{"formula": "F/TiSi(210) (Si–Ti-terminated surface)", "case": "axes b < c < a, the most weakly bound atom of an adsorbed layer of 10.3 F atoms/nm² (10 per cell), with the others left on the surface, most stable site", "xc": "rev-vdW-DF2", "remark": "metastable, as a structure with a displaced host atom lies lower", "frequency ν of the softest of the three localized F modes with the host held fixed [cm^-1]": 168, "F local vibrational mode (LVM) frequency, middle of three, host frozen [cm^-1]": 238, "F vibrational frequency (highest of three modes, frozen lattice) [cm^-1]": 395}
{"formula": "additional F atom in a-Ti42C17N41", "case": "most stable site in one supercell, with Ti atoms at 2.01, 2.07 and 2.26 Å", "xc": "r2SCAN", "remark": "a most stable site has a host atom moved to another place, and a lower one may have been missed; a learned potential made the glass", "frequency of the lowest of three localized F vibrations with the host held fixed [cm^-1]": 273, "vibrational wavenumber of F in the frozen host (intermediate of three modes) [cm^-1]": 363, "F vibrational frequency (frozen host, highest of three modes) [cm^-1]": 384}
{"formula": "atomic F on the ferromagnetic Co(0001) surface", "case": "the most weakly bound atom of an adsorbed layer of 10.5 F atoms/nm² (5 per cell), with the others left on the surface, most stable site", "xc": "rev-vdW-DF2", "remark": "metastable, as a structure with another adatom moved lies lower", "frequency ν of the softest of the three localized F modes with the host held fixed [cm^-1]": 210, "F local vibrational mode (LVM) frequency, middle of three, host frozen [cm^-1]": 270, "F vibrational frequency (highest of three modes, frozen lattice) [cm^-1]": 367}
{"formula": "interstitial F in the subsurface of Si-terminated ZrSi2(021)", "case": "axes c < a < b, the most weakly bound atom of an adsorbed layer of 4.9 F atoms/nm² (3 per cell), with the others left on the surface, most stable site 2.58 to 5.16 Å deep", "xc": "rev-vdW-DF2", "frequency ν of the softest of the three localized F modes with the host held fixed [cm^-1]": 182, "F local vibrational mode (LVM) frequency, middle of three, host frozen [cm^-1]": 302, "F vibrational frequency (highest of three modes, frozen lattice) [cm^-1]": 491}